Computed values

crystal & symmetry & theory & result \\
\hline
YAg$_{3}$Te$_{3}$ & #148 & r2SCAN+rVV10 & elastic stiffness constant C$_{11}$ 65.6 GPa; elastic stiffness constant C$_{12}$ 31.8 GPa; elastic stiffness constant C$_{13}$ 28.7 GPa; elastic stiffness constant C$_{33}$ 77.3 GPa; elastic stiffness constant C$_{44}$ 17.3 GPa; elastic stiffness constant C$_{14}$ 2.3 GPa \\
AlMoO$_{3}$ & #11 & r2SCAN+U & elastic stiffness constant C$_{11}$ 187 GPa; elastic stiffness constant C$_{12}$ 94.6 GPa; elastic stiffness constant C$_{13}$ 79.7 GPa; elastic stiffness constant C$_{22}$ 278 GPa; elastic stiffness constant C$_{23}$ 105 GPa; elastic stiffness constant C$_{33}$ 223 GPa \\
DyMn$_{2}$O$_{5}$ & #55 & r2SCAN+U & mean Bader atomic volume of dysprosium 12.9 Å3; mean Bader atomic volume of manganese 7.7 Å3; mean Bader atomic volume of oxygen 11.8 Å3 \\
RhPd$_{2}$Sn$_{4}$ & #166 & r²SCAN & reflectance at 450 nm 59 %; reflectance at 550 nm 59 %; reflectance at 633 nm 56 %; reflectance at 650 nm 55 % \\
C$_{18}$H$_{14}$N$_{2}$O$_{2}$S$_{2}$ & #14 & r2SCAN+rVV10 & energy separation between the two highest valence bands 0.00 eV \\
Y$_{5}$Sc & #189 & r²SCAN & spontaneous magnetization 0.25 T; degree of spin polarisation at the Fermi energy -20 % \\
hexagonal Pd$_{2}$Ge & #189 & r²SCAN & theoretical bandgap 0.00 eV \\
RbMg2PuCl8 & P-1 & r2SCAN+rVV10 & spontaneous magnetization 0.17 T \\
Ge$_{2}$VBr$_{6}$ & #12 & r2SCAN+U+rVV10 & local magnetic moment on V 2.59 μ_B \\
NaGaF4 & Pbcn & r²SCAN & energy above the hull (EAH) 0.0 meV per atom; atomisation energy per atom 4.22 eV atom⁻¹; calculated density 3.82 g/cm^3 \\
Nb$_{3}$Ni$_{2}$ & #139 & r²SCAN & dip position in the reflection spectrum 740 nm; dip reflectivity R$_{dip}$ 57 % \\
RbNa$_{2}$ZrF$_{8}$ & #10 & r²SCAN & m$_{e}$* 39.00 mₑ \\
Ba2CuRuO6 & I4/mmm & r2SCAN+U & Ru–O nearest-neighbor distance 1.91 angstrom; Cu–O nearest-neighbor distance 1.98 angstrom; Ba–O nearest-neighbor distance 2.78 angstrom \\
CsNa$_{2}$TaO$_{4}$ & #121 & r²SCAN & ab-plane effective electron mass 0.54 mₑ; c-axis electron effective mass 0.59 mₑ \\
Y$_{3}$Ru$_{2}$Zn$_{9}$ & #71 & r²SCAN & interband ε$_{2}$ at 0.5 eV 99; interband ε$_{2}$ at 0.75 eV 61; interband ε$_{2}$ at 1 eV 44; interband ε$_{2}$ at 1.25 eV 32; interband ε$_{2}$ at 1.5 eV 24; interband ε$_{2}$ at 2 eV 17 \\
Mn$_{2}$CrSe$_{6}$ & #12 & r2SCAN+rVV10 & shear modulus of elasticity 14.4 GPa; Young's modulus (Y) 38.4 GPa; Poisson's ratio 0.33; calculated density 5.51 g/cm^3; bulk modulus under hydrostatic loading 34.3 GPa; universal anisotropy index A^U 4.6 \\
Sr$_{4}$PbTe$_{5}$ & #139 & r2SCAN+rVV10 & formation energy -1.72 eV atom⁻¹ \\
ZrTi$_{5}$ & #189 & r²SCAN & absorption cross section per particle volume (C$_{abs}$/V) for a small sphere immersed in water, 400 to 700 nm 12 μm²/μm³; absorption cross section per particle volume (C$_{abs}$/V) for a small sphere immersed in water, 700 to 1350 nm 3.6 μm²/μm³ \\
CsInVBr$_{6}$ & #149 & r2SCAN+U+rVV10 & occupation n_5p per Cs atom 6.0; occupied Cs 5p band center relative to the valence band maximum -8.07 eV; occupation n_5s per In atom 0.9; occupied In 5s band center relative to the valence band maximum -6.79 eV; occupation n_5p per In atom 1.5; occupation n_3d per V atom 3.6 \\
Ca$_{2}$MgAl & #123 & r²SCAN & average Bader charge of Ca 1.24 e; average Bader charge of Mg -0.59 e; average Bader charge of Al -1.89 e \\
Mg$_{6}$Zn$_{5}$Al & #65 & r²SCAN & average Bader charge of Mg 1.54 e; average Bader charge of Zn -1.55 e; average Bader charge of Al -1.48 e \\
Cr$_{5}$Sb$_{4}$ & #87 & r²SCAN & DOS at the Fermi level (SOC included) 0.49 per eV per atom \\
TlNpSnBr$_{6}$ & #163 & r2SCAN+U & Np–Br nearest-neighbor distance 2.91 angstrom; Sn–Br nearest-neighbor distance 2.99 angstrom; Tl–Br nearest-neighbor distance 3.34 angstrom \\
Mn$_{2}$GaC & #166 & r²SCAN & antiferromagnetic transition temperature 1200 K; mean-field ordering temperature 1620 K; paramagnetic Curie–Weiss temperature 1280 K; bandwidth of spin-wave excitations 501 meV; maximum magnon velocity 33 km/s \\
CaCuZnSi$_{2}$ & #119 & r²SCAN & distance between nearest silicon atoms 2.35 angstrom; Cu–Si nearest-neighbor distance 2.45 angstrom; Zn–Si nearest-neighbor distance 2.45 angstrom; Ca–Si nearest-neighbor distance 3.10 angstrom \\
GaCrTe3 & Pnma & r2SCAN+rVV10 & average Bader charge of Ga 0.68 e; average Bader charge of Cr 1.04 e; average Bader charge of Te -0.57 e \\
Mg$_{2}$Co$_{5}$GaSi$_{2}$ & #127 & r²SCAN & occupation n_3d per Co atom 8.1; band center ε_3d − E$_{F}$ of occupied Co states -1.98 eV; occupation n_4s per Ga atom 1.2; band center ε_4s − E$_{F}$ of occupied Ga states -7.31 eV; occupation n_4p per Ga atom 2.7; band center ε_4p − E$_{F}$ of occupied Ga states -3.64 eV \\
gallium orthoniobate (GaNbO$_{4}$) & #82 & HSE06 & theoretical bandgap 6.62 eV \\
Fr2LiYI6 & Fm-3m & r2SCAN+rVV10 & occupation n_4d per Y atom 1.8; occupation n_5p per I atom 5.5; occupied I 5p band center relative to the valence band maximum -1.31 eV \\
TlNp$_{2}$Br$_{8}$ & #2 & r2SCAN+U & unsigned on-site spin magnetic moment (Np, w/ SOC) 3.29 μ_B; net spin magnetic moment including spin–orbit interaction 6.76 μB per formula unit \\
Na$_{4}$CdGe$_{2}$Se$_{6}$ & #5 & r²SCAN & energy above the hull (EAH) 1 meV per atom; atomisation energy per atom 3.11 eV atom⁻¹; calculated density 4.25 g/cm^3 \\
SrCaAu10 & Pmmm & r²SCAN & mean Bader atomic volume of strontium 18.9 Å3; mean Bader atomic volume of calcium 14.9 Å3; mean Bader atomic volume of gold 21.8 Å3 \\